DFT (r2SCAN) run on Al₆Ga₂Mg (C2/m, #12) finished: mean Bader charge (Mg) = 1.55 e, mean Bader charge (Ga) = -0.91 e, mean Bader charge (Al) = 0.04 e
DFT (r2SCAN) run on Al₃AgSc₄ (Pmmm, #47) finished: mean Bader charge (Sc) = 1.37 e, mean Bader charge (Ag) = -1.52 e, mean Bader charge (Al) = -1.32 e
r²SCAN+rVV10 run on SnRuBaP (P4/nmm, #129) finished: mean Bader charge (Ba) = 1.26 e, mean Bader charge (Ru) = -0.14 e, mean Bader charge (Sn) = -0.46 e, mean Bader charge (P) = -0.66 e
r²SCAN+rVV10 run on C₂₀H₂₀N₆O₈Zn (P-1, #2) finished: mean Bader charge (Zn) = 1.40 e, mean Bader charge (C) = 0.51 e, mean Bader charge (O) = -1.27 e, mean Bader charge (N) = -1.30 e, mean Bader charge (H) = 0.32 e
r²SCAN+rVV10 run on MnRa₂As₂ (Ibam, #72) finished: mean Bader charge (Ra) = 1.32 e, mean Bader charge (Mn) = 0.74 e, mean Bader charge (As) = -1.69 e
DFT (r2SCAN) run on AlNi₃B (P6₃/mmc, #194) finished: mean Bader charge (Ni) = -0.56 e, mean Bader charge (Al) = 1.81 e, mean Bader charge (B) = -0.13 e
DFT (r2SCAN) run on Zn₃Au₃Ti₂ (R3m, #160) finished: mean Bader charge (Ti) = 1.49 e, mean Bader charge (Au) = -1.16 e, mean Bader charge (Zn) = 0.17 e
r²SCAN+U+rVV10 run on LiTl3Mn2Br9 (P-3m1) finished: mean Bader charge (Li) = 0.90 e, mean Bader charge (Tl) = 0.76 e, mean Bader charge (Mn) = 1.40 e, mean Bader charge (Br) = -0.67 e
DFT (r2SCAN) run on Zr6RhSe2 (P-62m) finished: mean Bader charge (Zr) = 0.93 e, mean Bader charge (Rh) = -2.32 e, mean Bader charge (Se) = -1.64 e
r²SCAN+rVV10 run on La₅KTe₈ (I-4, #82) finished: mean Bader charge (K) = 0.76 e, mean Bader charge (La) = 1.72 e, mean Bader charge (Te) = -1.17 e
r²SCAN+rVV10 run on CoCaB (P4/nmm, #129) finished: mean Bader charge (Ca) = 1.25 e, mean Bader charge (Co) = -0.20 e, mean Bader charge (B) = -1.06 e
DFT (r2SCAN) run on Ni₃Co₂Fe₃ (Immm, #71) finished: mean Bader charge (Fe) = 0.32 e, mean Bader charge (Co) = -0.03 e, mean Bader charge (Ni) = -0.30 e